## Mn<sub>6</sub>Fe<sub>7</sub> (#160), (10-11) facet
DFT-r2SCAN results
surface energy: 2.29 J/m2

## Ti<sub>6</sub>GaSn (#187), (30-31) facet
DFT-PBEsol results
surface energy: 1.96 J/m2